CHNC* dissociation into CH* and CN* on Rh(111); harmonic transition-state theory on optB88-vdW//rev-vdW-DF2 (remark: the same calculation in rev-vdW-DF2 missed its lab check on barriers); lg(k_fwd/s⁻¹) at 200 °C 7.6; lg(k_fwd/s⁻¹) at 300 °C 8.6; lg(k_fwd/s⁻¹) at 400 °C 9.3; lg(k_rev/s⁻¹) at 300 °C, site-normalised, unit coverages 1.2
bare copper(111), tricarbonyl(trimethylenemethane)ruthenium adsorbed on a full inhibitor layer of diethyl sulfide (bound by Et2S → C4H9S* + ½ H2; 2.7 per nm²), less one molecule per cell,, 1.48 nm² slab cell, gas phase at 10 Pa; transition-state theory on r²SCAN+rVV10 (remark: not checked against measurements; the inhibitors move aside, over an unknown barrier; with estimated vibrations); log₁₀ of the equilibrium fractional surface coverage of the undissociated molecule at 250 °C, reactions excluded -4.6